DFT results

HSE06 predicts that a defect pair of substitutional Sr on the Hf site and substitutional S on the O site in baddeleyite-type hafnia (charge -1, spin 1/2, on the O site with 3 Hf at a mean 2.08 Å, about C1 symmetry, nucleus: O with 4 Hf at 2.14 to 2.29 Å, 2.91 Å from the atom with the most spin) (remark: this charge is never the stable one) has a net p-electron spin within the atom's projector augmented-wave sphere of 0.010 electrons.